{"formula": "gaseous Sc(NH2)3⁺", "case": "doublet, cation of: triamidoscandium", "xc": "ωB97X-D3(BJ)", "shortest centre–ligand Sc–N bond distance [angstrom]": 1.923, "largest Sc–N separation between centre and ligand [angstrom]": 2.042, "smallest N–Sc–N valence angle [deg]": 78, "maximum bond angle θ(N-Sc-N) [deg]": 113}